First-principles data

Task: estimate the r2SCAN+rVV10 with HSE06 band edges result for P4mm PbTiO3(100) on F-43m GaSb(110).
Answer: valence offset (film less substrate) -1.96 eV and conduction offset (film less substrate) 0.285 eV

Task: estimate the r2SCAN+rVV10 with HSE06 band edges result for the face-centered cubic Ag(100)/chalcopyrite ZnSnSb₂(100) contact (remark: this method failed a lab check: a barrier's change between two metals on one substrate).
Answer: electron barrier 0.385 eV and hole barrier -0.0229 eV

Q: What does r2SCAN+rVV10 give for a hexagonal C(0001)/rhombohedral CrI₃(0001) stack?
A: The shortest distance across is 3.48 Å and the interface dipole is -0.794 eV.

Task: estimate the r2SCAN+rVV10 result for a CsCl-type NdHg(100)/cubic LaSe(100) stack.
Answer: work of separation 1.28 J/m², shortest distance across 2.98 Å and contact potential 0.781 eV

Q: What does r2SCAN+rVV10 with HSE06 band edges give for perovskite YScO₃(001) deposited on orthorhombic Sb₂Se₃(100)?
A: The valence offset (film less substrate) is -1.62 eV and the conduction offset (film less substrate) is 3.34 eV.

Q: What does r2SCAN+rVV10 give for Au(111) on SrO-ended SrTiO3(001) (cubic perovskite structure) (remark: this method failed a lab check: a work of adhesion's change between two substrates)?
A: The work of separation is 0.770 J/m², the work of adhesion (at most twice the metal's surface energy) is 0.772 J/m² and the contact angle is 112 degrees.

Q: What does r2SCAN+rVV10 with HSE06 band edges give for Fm-3m ScN(100) on P63mc AlN(10-10)?
A: The valence offset (film less substrate) is 1.85 eV and the conduction offset (film less substrate) is -2.87 eV.

Task: estimate the r2SCAN+rVV10 with HSE06 band edges result for orthorhombic Sr₃P₄(110) deposited on orthorhombic AlInN₂(100) [wurtzite (11-20)].
Answer: valence offset (film less substrate) 0.888 eV and conduction offset (film less substrate) -0.126 eV

Task: estimate the r2SCAN+rVV10 with HSE06 band edges result for Fm-3m Al(100) on Pnma GeS(100) (remark: this method failed a lab check: a barrier's change between two metals on one substrate).
Answer: electron barrier 0.726 eV and hole barrier 0.962 eV

Q: What does r2SCAN give for Sc₆Fe₂Pb [Immm]?
A: The volume is 21.3 Å³/atom.

Task: estimate the r2SCAN+rVV10 result for I4/mcm CuAl2(211) on R-3c LaCuO3(01-12).
Answer: work of separation 6.44 J/m², shortest distance across 1.73 Å and contact potential -2.13 eV

Task: estimate the r2SCAN+rVV10 result for a cubic ThN(100)/orthorhombic NiSi(001) stack.
Answer: work of separation 2.73 J/m², shortest distance across 1.89 Å and contact potential -2.00 eV

Task: estimate the r2SCAN result for the (001) surface of Pm₂YSi₂ [P4/mbm].
Answer: surface energy 1.30 J/m2

Task: estimate the r2SCAN+rVV10 with HSE06 band edges result for rhombohedral MgPdF₆(011̄2) deposited on rhombohedral Al₂O₃(011̄2).
Answer: valence offset (film less substrate) -0.868 eV and conduction offset (film less substrate) -4.83 eV

Q: What does r2SCAN+rVV10 give for a body-centered tetragonal In(101)/TiSi₂(111) (Fddd) stack?
A: The work of separation is 1.20 J/m², the shortest distance across is 2.69 Å and the contact potential is -0.609 eV.

Task: estimate the r2SCAN+rVV10 result for an α-Ga(001)/α-W(100) stack, coincidence cell 4.
Answer: work of separation 4.27 J/m², shortest distance across 2.60 Å and contact potential -0.225 eV

Task: estimate the a dielectric-dependent hybrid + SOC result for LaScO3/YScO3 on LaScO3(001).
Answer: hole barrier from the first layer into the second -0.107 eV, calculated first layer's gap 6.17 eV and calculated second layer's gap 6.28 eV

Task: estimate the r2SCAN+rVV10 with HSE06 band edges result for P212121 GeF2(011) on P42/mnm NiF2(100).
Answer: valence offset (film less substrate) 1.58 eV and conduction offset (film less substrate) 0.735 eV

Q: What does r2SCAN+rVV10 with HSE06 band edges give for hexagonal BN(0001) deposited on cubic CuI(110)?
A: The valence offset (film less substrate) is -0.762 eV and the conduction offset (film less substrate) is 2.20 eV.

Task: estimate the r2SCAN with HSE06 band edges result for NiSi on CdZnTe2(001) (remark: this method failed a lab check: a barrier's change between two contacts on one III–V crystal; this method failed a lab check: a barrier's change between two nitrides or other such compounds on Si or Ge).
Answer: electron barrier 0.890 eV and hole barrier 0.587 eV

Task: estimate the HSE06 + SOC result for the InP/Zn₀.₆₂₅Cd₀.₃₇₅S₀.₀₆₂₅Se₀.₉₃₇₅ heterojunction, coherently strained to (110)-oriented InP.
Answer: hole barrier from the first layer into the second 0.417 eV, calculated first layer's gap 1.38 eV and calculated second layer's gap 1.77 eV

Task: estimate the r2SCAN+rVV10 result for Cu(001) on a zircon-type YVO₄(110) substrate (remark: this method failed a lab check: a work of adhesion's change between two substrates).
Answer: work of separation 0.840 J/m², work of adhesion (at most twice the metal's surface energy) 0.840 J/m² and contact angle 126 degrees

Q: What does r2SCAN+rVV10 give for Pnma TlAgTe(001) on C2/c Nb2O5(100)?
A: The work of separation is 0.485 J/m², the shortest distance across is 2.40 Å and the interface dipole is -0.323 eV.

Q: What does r2SCAN+rVV10 with HSE06 band edges give for cubic ZnSe(110) deposited on triclinic Nb₂Se₉(010)?
A: The valence offset (film less substrate) is -0.163 eV and the conduction offset (film less substrate) is 0.690 eV.